Simulation summary

compound & space group & system & theory & remark & result \\
\hline
beta-SiC & - & Cu$_\text{Si}$, net spin 2 μB at charge +1 and 3 μB at charge 0 & r2SCAN & the spin is unsure; such values missed their lab check & spectral width of the emission at T = 0 K (e⁻ capture, initial q = +1) 0.27 eV \\
cubic diamond (C) & - & (S$_\text{C}$ + H$_\text{i}$) complex, net spin 0 μB at charge +1 and 1 μB at charge 0 & HISS & such values missed their lab check & spectral width of the emission at T = 0 K (e⁻ capture, initial q = +1) 0.34 eV; emission bandwidth at 0 K for hole capture by a center of charge 0 0.48 eV \\
wurtzite GaN & P6$_{3}$mc, No. 186 & Ta$_\text{i}$, net spin 0 μB at charge +5 and 1 μB at charge +4 & HSE06 & the same atoms are lower as another defect; an unsure charge correction; such values missed their lab check & spectral width of the emission at T = 0 K (e⁻ capture, initial q = +5) 0.41 eV \\
cubic Y2O3 & Ia-3 & interstitial H, net spin 1 μB at charge 0 and 0 μB at charge -1, in a metastable form at charge 0 & DD-r2SCAN & one charge is never the lowest (negative U); the host also self-traps holes; such values missed their lab check & emission bandwidth at 0 K for hole capture by a center of charge -1 0.53 eV \\